We ran RPBE at r²SCAN's lattice on the O_i-Au_Si complex in diamond cubic Si (charge -1, Cs symmetry) and found that its mean distance from O to 2 Si neighbours (for the defect's O, 64-site cell, one k-point) is 1.637 Å.
We ran PBEsol at r²SCAN's lattice on the O_i-Si_C complex in 4H-SiC (4H polytype, charge -2, Cs symmetry) and found that its mean distance from O to 2 Si neighbours (for the defect's O) is 1.767 Å.